{"formula": "native oxide of Co metal (wurtzite CoO(0001) model, 5.7 bridging OH groups per nm²)", "case": "MoO2Cl2 adsorbed on a full inhibitor layer of butanethiol (bound by BuSH + OH* → C4H9S* + H2O; 5.7 per nm²), less one molecule per cell,, 1.40 nm² supercell, gas pressure 10 Pa", "xc": "transition-state theory on rev-vdW-DF2//r2SCAN+rVV10", "remark": "not checked against measurements; it binds more strongly between the inhibitors; rates may be too high at low temperature; this method nearly closes the oxide's gap; with estimated vibrations", "log10 of the equilibrium fractional coverage of the molecular (non-dissociated) precursor state at 400 °C, ignoring its reactions": -9.8}
{"formula": "bare Rh(111) surface", "case": "MoO2Cl2 adsorbed on a full inhibitor layer of aniline (bound by aniline → C6H6N* + ½ H2; 3.0 per nm²), 0.99 nm² supercell, gas pressure 10 Pa", "xc": "transition-state theory on rev-vdW-DF2//r2SCAN+rVV10", "remark": "not checked against measurements; its electronic state is in doubt; r2SCAN+rVV10's magnetism here may be an artefact; with estimated vibrations", "log10 of the equilibrium fractional coverage of the molecular (non-dissociated) precursor state at 400 °C, ignoring its reactions": -7.3}
{"formula": "amorphous Si3N4 with 4.3 NH2 and 4.3 NH per nm²", "case": "tricarbonyl(trimethylenemethane)ruthenium adsorbed on a full inhibitor layer of pinacolborane (bound by HBpin + H* → BC6H12O2* + H2; 1.7 per nm²), 1.16 nm² cell, gas at 10 Pa", "xc": "transition-state theory on HSE06-D3(BJ)//r2SCAN+rVV10", "remark": "not checked against measurements; one patch of a glass that a learned potential made; the slab has a lower form; with estimated vibrations", "log10 of the equilibrium fractional coverage of the molecular (non-dissociated) precursor state at 250 °C, ignoring its reactions": -9.0}
{"formula": "α-cristobalite SiO2(101) with a surface OCH3 density of 4.9 nm⁻²", "case": "Mo(CO)6 adsorbed, 1.63 nm² supercell, gas pressure 10 Pa", "xc": "transition-state theory on HSE06-D3(BJ)//r2SCAN+rVV10", "remark": "not checked against measurements; a lower, reacted state exists", "log10 of the equilibrium fractional coverage of the molecular (non-dissociated) precursor state at 250 °C, ignoring its reactions": -8.7}
{"formula": "clean TiN(100)", "case": "tricarbonyl(cycloheptatriene)molybdenum adsorbed on a full inhibitor layer of acetylacetone (enol) (bound by Hacac → C5H7O2* + ½ H2; 3.4 per nm²), 1.78 nm² supercell, gas pressure 10 Pa", "xc": "transition-state theory on optB88-vdW//r2SCAN+rVV10", "remark": "not checked against measurements; its electronic state is in doubt; with estimated vibrations", "log10 of the equilibrium fractional coverage of the molecular (non-dissociated) precursor state at 250 °C, ignoring its reactions": -7.6}
{"formula": "bare Cu(111)", "case": "(cyclopentadienyl)tris(dimethylamido)hafnium adsorbed on a full inhibitor layer of butanoic acid (bound by nPrCOOH → C4H7O2* + ½ H2; 6.1 per nm²), less one molecule per cell,, 1.48 nm² cell, gas at 10 Pa", "xc": "transition-state theory on optB88-vdW//r2SCAN+rVV10", "remark": "not checked against measurements; with estimated vibrations", "log10 of the equilibrium fractional coverage of the molecular (non-dissociated) precursor state at 250 °C, ignoring its reactions": -8.1}
{"formula": "bare Ru(0001) surface", "case": "bis(cyclopentadienyl)dimethylhafnium adsorbed on a full inhibitor layer of bis(dimethylamino)dimethylsilane (bound by SiMe2(NMe2)2 → SiC6H17N2* + ½ H2; 1.9 per nm²), less one molecule per cell,, 1.57 nm² supercell, gas pressure 10 Pa", "xc": "transition-state theory on rev-vdW-DF2//r2SCAN+rVV10", "remark": "not checked against measurements; with estimated vibrations", "log10 of the equilibrium fractional coverage of the molecular (non-dissociated) precursor state at 250 °C, ignoring its reactions": -2.4}
{"formula": "pristine cubic TaN(100), distorted", "case": "MoCl5 adsorbed on a full inhibitor layer of bis(dimethylamino)dimethylsilane (bound by SiMe2(NMe2)2 → SiC4H12N* + C2H6N*; 1.3 per nm²), 1.54 nm² supercell, gas pressure 10 Pa", "xc": "transition-state theory on optB88-vdW//r2SCAN+rVV10", "remark": "not checked against measurements; its electronic state is in doubt; the ideal slab's distortion is peculiar to this cell; with estimated vibrations", "log10 of the equilibrium fractional coverage of the molecular (non-dissociated) precursor state at 400 °C, ignoring its reactions": 0.0}
{"formula": "HfO2(-111) (monoclinic, hydroxylated, terminal OH 2.3/nm², bridging OH 2.3/nm²)", "case": "MoF6 adsorbed, 1.31 nm² supercell, gas pressure 10 Pa", "xc": "transition-state theory on HSE06-D3(BJ)//r2SCAN+rVV10", "remark": "not checked against measurements; includes a rearrangement of the surface; the adsorbed molecule has a nearly broken bond; the reference surface relaxed to a lower form", "log10 of the equilibrium fractional coverage of the molecular (non-dissociated) precursor state at 250 °C, ignoring its reactions": 0.0}
{"formula": "hydroxylated wurtzite ZnO(0001), with 5.6 bridging OH per nm²", "case": "HfCl4 adsorbed on a full inhibitor layer of (dimethylamino)trimethylsilane (bound by SiMe3(NMe2) + H* → SiC3H9* + C2H7N; 2.8 per nm²), less one molecule per cell,, 1.44 nm² cell, gas at 10 Pa", "xc": "transition-state theory on HSE06-D3(BJ)//r2SCAN+rVV10", "remark": "not checked against measurements; the polar slab has an unscreened field; with estimated vibrations", "log10 of the equilibrium fractional coverage of the molecular (non-dissociated) precursor state at 250 °C, ignoring its reactions": 0.0}
{"formula": "bare W(110)", "case": "bis(tert-butylimido)bis(dimethylamido)molybdenum adsorbed on a full inhibitor layer of butanethiol (bound by BuSH → C4H9S* + ½ H2; 6.1 per nm²), 1.48 nm² cell, gas at 10 Pa", "xc": "transition-state theory on optB88-vdW//r2SCAN+rVV10", "remark": "not checked against measurements; with estimated vibrations", "log10 of the equilibrium fractional coverage of the molecular (non-dissociated) precursor state at 250 °C, ignoring its reactions": -8.8}
{"formula": "bare Co(0001) surface", "case": "MoCl5 adsorbed on a full inhibitor layer of butanal (bound by butanal → C4H7O* + ½ H2; 6.1 per nm²), less one molecule per cell,, 1.47 nm² supercell, gas pressure 10 Pa", "xc": "transition-state theory on optB88-vdW//r2SCAN+rVV10", "remark": "not checked against measurements; it binds more strongly between the inhibitors; the adsorbed precursor is ionized, so this holds only at about one per cell; the inhibitors move aside, over an unknown barrier; the reference layer relaxed to a lower form; with estimated vibrations", "log10 of the equilibrium fractional coverage of the molecular (non-dissociated) precursor state at 400 °C, ignoring its reactions": -3.6}